Computed values

[HSE06] hexagonal Au₂ScMgSi₂ in P6̄m2 (remark: doubtful: it includes the strain energy of another functional's geometry): E_f = -0.6 eV atom⁻¹
[SCAN+rVV10] cubic BiK₃Te₄ in I4̄3m: volume = 37 Å3/atom
[PBEsol] orthorhombic SiC in Imm2: min. optical phonon freq. at Γ (imag. as negative) = 302.4 1/cm, κ_l,avg (300 K) = 243.8 W m⁻¹ K⁻¹, isotropic average of the lattice thermal conductivity tensor at 300 K in the absence of isotopic disorder = 262.8 W m⁻¹ K⁻¹; vs lab value: SiC (6H, P63mc): thermal conductivity 4.9 W/(cm K) (293 K, doping 1e17 cm-3)
[PBEsol] triclinic Sn₂Ti₂Te₃SSe₄ in P1, sheared by +1.2% between the [010] and [001] axes: min. optical phonon freq. at Γ (imag. as negative) = 25.43 1/cm
[r2SCAN] orthorhombic PdNa₂ClBr₃ in Amm2 (remark: without LO-TO splitting): highest Γ-point phonon frequency = 303 1/cm
[HSE06] monoclinic PbSn₂Ba₆Ge₃ in C2: calculated band gap E_g = 0.0 eV
[PET-MAD-S 1.6+D3(BJ) (machine-learned potential)] K2SnPbF6 in Pm: K_0 = 18 GPa
[HSE06] hexagonal MoB₂ in P6₃/mmc, in the CrB₂ lattice: average DOS within approximately ±0.4 eV of the Fermi level = 0.163 states/eV per atom